Simulation summary

Crystal	Space group	Theory	Formation energy [eV atom⁻¹]
VP<sub>2</sub>O<sub>7</sub>	C2/c, no. 15	r2SCAN	-2.4